Simulation summary

r2SCAN run on Ca4Au4Bi3As (Imm2) finished: heat of formation = -0.78 eV atom⁻¹
PET-MAD-S 1.6 (machine-learned potential) run on In4GaPAs4 (R3m) finished: heat of formation = -0.38 eV atom⁻¹
r2SCAN run on Rb2PdSSe (Imm2) finished: heat of formation = -1.06 eV atom⁻¹
vdW-DF-cx run on Al2SSe2 (Imm2) (remark: doubtful: it includes the strain energy of another functional's geometry) finished: heat of formation = -0.97 eV atom⁻¹
PBEsol run on B19 MoRh (Pmma) finished: heat of formation = -0.22 eV atom⁻¹
PBEsol run on LaAgCdP2 (P3m1) finished: heat of formation = -0.71 eV atom⁻¹
r2SCAN run on Mg2PdO4 (Cmmm) finished: heat of formation = -2.01 eV atom⁻¹
r2SCAN+rVV10 run on TaNi5 (C2/m) finished: heat of formation = -0.20 eV atom⁻¹
PBEsol run on Na3RbAg2Bi2 (Pm) finished: heat of formation = -0.24 eV atom⁻¹
r2SCAN run on In8PAs7 (R3m) finished: heat of formation = -0.39 eV atom⁻¹
PBEsol run on Cs2Li4PSb (Pmm2) finished: heat of formation = -0.55 eV atom⁻¹
PBEsol run on Hf2SiN (P63/mmc) finished: heat of formation = -1.23 eV atom⁻¹